{"formula": "magnesium cyanamide", "sg": "I-42d, No. 122", "xc": "HSE06 hybrid DFT", "calculated least direct gap [eV]": 5.74}
{"formula": "Mg3Ga2Se6", "sg": "R3", "xc": "r2SCANh", "calculated least direct gap [eV]": 2.45, "calculated band gap with spin-orbit coupling [eV]": 2.39, "density [g/cm³]": 3.92, "energy above competing phases [meV/atom]": 44}
{"formula": "ordered Mg0.5Cd0.5Te", "sg": "P-4m2, No. 115", "xc": "HSE06 hybrid DFT", "calculated least direct gap [eV]": 2.37}
{"formula": "Cd2OTe", "sg": "I-42d, No. 122", "xc": "HSE06 hybrid DFT", "calculated least direct gap [eV]": 0.61}